| Compound | Symmetry | Functional | Result |
|---|---|---|---|
| Cs2Sr2NpS6 | C2/m | r2SCAN+rVV10 | Np–S nearest-neighbor distance 2.56 Å; Sr–S nearest-neighbor distance 2.96 Å; Cs–S nearest-neighbor distance 3.46 Å |
| Na2AgNbS4 | I-42m | r2SCAN meta-GGA | Nb–S nearest-neighbor distance 2.30 Å; Ag–S nearest-neighbor distance 2.63 Å; Na–S nearest-neighbor distance 3.01 Å |
| CaMgIn2 | P4/mmm | r2SCAN meta-GGA | Ca–In nearest-neighbor distance 3.26 Å; Mg–In nearest-neighbor distance 3.26 Å |
| LiTl3Cl6 | P21/c | r2SCAN+rVV10 | Li–Cl nearest-neighbor distance 2.53 Å; Tl–Cl nearest-neighbor distance 2.59 Å |
| Ba2Sr6Mg | Immm | r2SCAN meta-GGA | Sr–Mg nearest-neighbor distance 3.76 Å; closest Ba–Ba contact distance 4.35 Å |
| Pr7C3Br10 | P-1 | r2SCAN+rVV10 | closest C–C contact distance 1.39 Å; Pr–C nearest-neighbor distance 2.30 Å; Pr–Br nearest-neighbor distance 2.91 Å |
| Na2PbMgF6 | R3 | r2SCAN meta-GGA | Mg–F nearest-neighbor distance 2.00 Å; Na–F nearest-neighbor distance 2.21 Å; Pb–F nearest-neighbor distance 2.38 Å |
| HfTi2Mo | Immm | r2SCAN meta-GGA | Ti–Mo nearest-neighbor distance 2.62 Å; Hf–Mo nearest-neighbor distance 2.86 Å |
| LaCo2In5 | Immm | r2SCAN meta-GGA | Co–In nearest-neighbor distance 2.55 Å; La–Co nearest-neighbor distance 3.44 Å |
| Cs2AgF3 | C2/c | r2SCAN meta-GGA | Ag–F nearest-neighbor distance 2.15 Å; Cs–F nearest-neighbor distance 2.91 Å |
| YMg7Zn5 | Imm2 | r2SCAN meta-GGA | closest Zn–Zn contact distance 2.70 Å; Mg–Zn nearest-neighbor distance 2.76 Å; Y–Mg nearest-neighbor distance 3.27 Å |
| Fr2RbCuF6 | Fm-3m | r2SCAN meta-GGA | Cu–F nearest-neighbor distance 1.90 Å; Rb–F nearest-neighbor distance 2.70 Å; Fr–F nearest-neighbor distance 3.28 Å |
| Li2PtI6 | R-3 | r2SCAN+rVV10 | Pt–I nearest-neighbor distance 2.70 Å; Li–I nearest-neighbor distance 2.91 Å |
| Cu2PdF8 | C2/m | r2SCAN+rVV10 | Cu–F nearest-neighbor distance 1.85 Å; Pd–F nearest-neighbor distance 1.93 Å |
| SrCaZn2Bi4 | I4mm | r2SCAN+rVV10 | Zn–Bi nearest-neighbor distance 2.85 Å; closest Bi–Bi contact distance 3.18 Å; Ca–Bi nearest-neighbor distance 3.36 Å; Sr–Bi nearest-neighbor distance 3.42 Å |
| TaFe4In | F-43m | r2SCAN meta-GGA | closest Fe–Fe contact distance 2.44 Å; Fe–In nearest-neighbor distance 2.87 Å; Ta–Fe nearest-neighbor distance 2.87 Å |